First-principles data

formula  space group  method  remark  total energy with respect to the C2/m configuration with 100% unlike-atom pairs [meV per atom]
K₄AgAuP₂  No. 8  DFT (r2SCAN)  doubtful: it includes the strain energy of another functional's geometry  0.593